an isolated Ti⁰–Sr⁰ atom pair (lowest electronic state found, classical scattering by the repulsive part of the potential, by centre-of-mass energy) was studied in scalar-relativistic LDA (remark: not checked against measurements), where its σ_m at 100 eV equals 4.06 Å², its σ_m at 300 eV equals 2.48 Å², its σ_m at 1000 eV equals 1.28 Å² and its σ_m at 3000 eV equals 0.625 Å². Within ωB97X-D3(BJ), gaseous RuH2(CO)4⁻ (doublet, anion of: tetracarbonyldihydridoruthenium) is found to have a Hirshfeld charge of the ruthenium atom of 0.12 e, a least positive Hirshfeld partial charge among the hydrogen atoms of -0.13 e, a most positive H net atomic charge by Hirshfeld partitioning of -0.12 e, a least positive net Hirshfeld charge on one coordinated CO of -0.40 e, a maximum Hirshfeld ligand charge q_max(CO) of -0.15 e and a Hirshfeld spin density on Ru of 0.20.